Simulation summary

crystal & space group & system & theory & remark & result \\
\hline
Ba3 Ge2 H2 O6 & R-3m & - & G₀W₀@r2SCAN & - & calculated band gap by G0W0 6.61 eV \\
Ni4 O8 V1 & R3m & - & DFT (r2SCAN) & the magnetic order is undecided & net moment 0.00 μB per atom \\
Rh2Ge3Te3 & R-3 & (10-11) surface & DFT (r2SCAN) & - & work function 4.67 eV \\
S24 Si1 Zn23 & Cm & (3 1 -2) slab & DFT (r2SCAN) & - & surface energy 0.60 J/m² \\
Co10Pt20BP4 & P4/m & - & DFT (r2SCAN) & - & energy of formation -0.24 eV per atom \\
Nb4 O7 Ra2 & I4/mmm & - & DFT (r2SCAN) & - & bulk modulus 151 GPa \\
F3 O6 Sb1 Ta2 & I222 & - & DFT (r2SCAN) & - & net moment 0.00 μB per atom \\
Gd3 Nb1 O7 & Cmcm & - & DFT (r2SCAN) & - & volume 13.7 Å³ per atom \\
beta-hafnium molybdate & C2/c & (1 1 0) slab & DFT (r2SCAN) & - & ionization potential 9.23 eV \\
Nb1 Te8 Zr1 & P4/mcc & - & r2SCAN+rVV10 & - & volume 30.2 Å³ per atom \\
D019 WCo3 & P63/mmc & (10-10) slab & DFT (r2SCAN) & - & surface energy 2.71 J/m² \\
S5 Ta1 & P21/m & - & r2SCAN+D4 & - & volume 21.6 Å³ per atom \\
Ag8 Cu1 Ga7 Mg15 S32 Sn1 & P1 & - & HSEsol & - & net moment 0.00 μB per atom \\
Ho1 In1 Ni4 & P63mc & (10-10) slab & DFT (r2SCAN) & - & adsorption energy of whole NH3 in r2SCAN -1.13 eV \\
spinel cadmium aluminate & - & - & a search for surface states (r2SCAN) & - & calculated part of the gap that surface states fill 1.04 eV; calculated reach of filled surface states into the gap 1.04 eV; calculated reach of empty surface states into the gap 0.00 eV \\
tetragonal magnesium fluoride & - & - & r2SCAN+rVV10 & - & elongation of the equilibrium shape 1.07; flatness of the equilibrium shape 1; share of the equilibrium shape on its main form of face 44 %; mean surface energy of the equilibrium shape 0.98 J/m²; formation energy of a 5 nm particle -3.787 eV per atom; sphericity of the equilibrium shape 0.93 \\
Al4 Ba1 & I4/mmm & (1 0 1) slab & DFT (r2SCAN) & - & work function 2.42 eV \\
ordered Cs0.5Rb0.5CdBr0.5Cl2.5 & Pmc21 & (1 1 0) slab & r2SCAN+rVV10 & - & surface energy 0.37 J/m² \\
YNiH3 & Cmcm & - & DFT (r2SCAN) & - & net moment 0.16 μB per atom \\
Pt3 Ta1 & P21/m & (2 0 1) slab & DFT (r2SCAN) & - & surface energy 2.24 J/m² \\
B20 PtAl & - & (1 0 0) slab & DFT (r2SCAN) & - & surface energy 1.55 J/m² \\
lithium digermanate (Li2Ge2O5) & Ccc2 & - & hybrid DFT (HSE06) & - & calculated least direct gap 5.50 eV \\
Sc5Ir4Ga & Cmmm & (131) surface & DFT (r2SCAN) & - & work function 3.68 eV \\
Ca4Al2Sb2Se3 & R-3m & - & DFT (r2SCAN) & - & shear modulus 34 GPa; Young's modulus 82 GPa \\